transition-state theory on rev-vdW-DF2//r2SCAN+rVV10 run on clean (100)-oriented TiN surface, (cyclopentadienyl)tris(dimethylamido)zirconium adsorbed on a full inhibitor layer of aniline (bound by aniline → C6H6N* + ½ H2; 4.5 per nm²), supercell area 1.78 nm², p_gas = 10 Pa (remark: not checked against measurements; its electronic state is in doubt; with estimated vibrations) finished: log10 of the equilibrium fractional coverage by the intact molecule, ignoring reactions (250 °C) = -10.9
transition-state theory on r2SCAN+rVV10 run on bare W(110), bis(tert-butylimido)bis(dimethylamido)molybdenum adsorbed on a full inhibitor layer of aniline (bound by aniline → C6H6N* + ½ H2; 2.7 per nm²), 1.48 nm² cell, gas at 10 Pa (remark: not checked against measurements; with estimated vibrations) finished: log10 of the equilibrium fractional coverage by the intact molecule, ignoring reactions (250 °C) = -6.3
transition-state theory on ωB97M-V//r2SCAN+rVV10 run on amorphous HfO2 with 6.7 OH/nm², tetrakis(dimethylamido)hafnium adsorbed on a full inhibitor layer of 1-octanethiol (bound by OctSH + OH* → C8H17S* + H2O; 4.2 per nm²), supercell area 1.19 nm², p_gas = 10 Pa (remark: not checked against measurements; one patch of a glass that a learned potential made; with estimated vibrations) finished: log10 of the equilibrium fractional coverage by the intact molecule, ignoring reactions (250 °C) = -8.8
transition-state theory on rev-vdW-DF2//r2SCAN+rVV10 run on methylated amorphous SiO2 (a model of SiOCH), with 2.8 Si-CH3 and 1.4 OH per nm², carrying the product of O-H* + Mo(PhEt)2 → O-Mo(PhEt)(PhEt·H)*, H2 adsorbed, supercell area 1.45 nm², p_gas = 10 Pa (remark: not checked against measurements; one patch of a glass that a learned potential made; the precursor's own reaction is doubtful; the slab may have a lower form) finished: log10 of the equilibrium fractional coverage by the intact molecule, ignoring reactions (250 °C) = -7.8
transition-state theory on r2SCAN+rVV10 run on bare Ir(111), tricarbonyl(trimethylenemethane)ruthenium adsorbed on a full inhibitor layer of aniline (bound by aniline → aniline*; 1.3 per nm²), 1.59 nm² cell, gas at 10 Pa (remark: not checked against measurements; with estimated vibrations) finished: log10 of the equilibrium fractional coverage by the intact molecule, ignoring reactions (250 °C) = -4.5
transition-state theory on rev-vdW-DF2//r2SCAN+rVV10 run on bare Cu(110) slab, tricarbonyl(trimethylenemethane)ruthenium adsorbed, supercell area 1.08 nm², p_gas = 10 Pa (remark: this method missed its lab check on desorption; the adsorbed molecule has a nearly broken bond) finished: log10 of the equilibrium fractional coverage by the intact molecule, ignoring reactions (250 °C) = 0.0
transition-state theory on HSE06-D3(BJ)//r2SCAN+rVV10 run on Si0.5Ge0.5(100), with OH on each dimer's Si and H on its Ge, on alternate sides of the row, HfCl4 adsorbed, 1.22 nm² cell, gas at 10 Pa (remark: not checked against measurements; one random arrangement of the alloy) finished: log10 of the equilibrium fractional coverage by the intact molecule, ignoring reactions (250 °C) = -1.0
transition-state theory on r2SCAN+rVV10 run on bare Ru(10-10) slab, HfCl4 adsorbed on a full inhibitor layer of (dimethylamino)trimethylsilane (bound by SiMe3(NMe2) → SiC5H14N* + ½ H2; 2.2 per nm²), supercell area 0.92 nm², p_gas = 10 Pa (remark: not checked against measurements; it binds more strongly between the inhibitors; r2SCAN+rVV10's magnetism here may be an artefact; with estimated vibrations) finished: log10 of the equilibrium fractional coverage by the intact molecule, ignoring reactions (250 °C) = -5.3
transition-state theory on HSE06-D3(BJ)//r2SCAN+rVV10 run on Ge(100)-2×1:H, with a single H on every dimer atom, MoCl5 adsorbed, supercell area 1.28 nm², p_gas = 10 Pa (remark: not checked against measurements; an electron probably moves on adsorption; its electronic state is in doubt) finished: log10 of the equilibrium fractional coverage by the intact molecule, ignoring reactions (250 °C) = -3.4
transition-state theory on r2SCAN+rVV10 run on bare Mo(110) slab, Mo(CO)6 adsorbed on a full inhibitor layer of diethyl sulfide (bound by Et2S → C2H5S* + C2H5*; 2.6 per nm²), supercell area 1.54 nm², p_gas = 10 Pa (remark: not checked against measurements; with estimated vibrations) finished: log10 of the equilibrium fractional coverage by the intact molecule, ignoring reactions (250 °C) = -7.4
transition-state theory on optB88-vdW//r2SCAN+rVV10 run on amorphous Al2O3 with 7.2 OH per nm², carrying the product of O-H* + RuCpEt(CO)2 → O-RuEt(CO)2* + CpH, H2 adsorbed, supercell area 1.11 nm², p_gas = 10 Pa (remark: not checked against measurements; one patch of a glass that a learned potential made; the precursor's own reaction is doubtful; the slab has a lower form) finished: log10 of the equilibrium fractional coverage by the intact molecule, ignoring reactions (250 °C) = -7.3
transition-state theory on rev-vdW-DF2//r2SCAN+rVV10 run on disordered RuO2 layer on Ru(0001), with 3.8 OH per nm² (a model of ruthenium's native oxide), tetrakis(dimethylamido)hafnium adsorbed on a full inhibitor layer of butanethiol (bound by BuSH + OH* → C4H9S* + H2O; 3.8 per nm²), supercell area 1.57 nm², p_gas = 10 Pa (remark: not checked against measurements; its electronic state is in doubt; one patch of a glass that a learned potential made; with estimated vibrations) finished: log10 of the equilibrium fractional coverage by the intact molecule, ignoring reactions (250 °C) = -9.0